CoBr2 (P-3m1) / vdW-DF-cx / elastic stiffness c33 26.4 GPa / elastic stiffness c44 7.5 GPa / elastic stiffness c66 12.4 GPa